Simulation summary

Within DD-PBE0, the molecular O2 interstitial defect in a-InGaZnO4 cooled at a rate of 3 K ps⁻¹ (at a site next to a void, relaxing in charge state 0 to triplet O2 with one O–In bond of 2.58 Å and the other O not bonded to any metal, Fermi level at the CBM, relative to O2 gas) (remark: a learned potential made the glass; not checked against measurements, and a related check on crystals missed; without dispersion; one site in one model) is found to have an E_f (q = 0) of 1.25 eV, an E_f (q = -1) of -0.12 eV and an E_f (q = -2) of -1.21 eV.
A Cl atom (bonded to In; accepting an H bond from O; one of 3 alike) of intact adsorbed InCl3 on (101) face of alpha-cristobalite SiO2 carrying 4.9 hydroxyls per square nanometre as single silanols (surface coverage 0.61 nm⁻²) was studied in HSE06 ΔSCF on r²SCAN+rVV10 geometries (remark: not checked against measurements), where its Cl 2p3/2 binding energy shift relative to Cl bonded to In in gas-phase InCl3 equals -1.03 eV.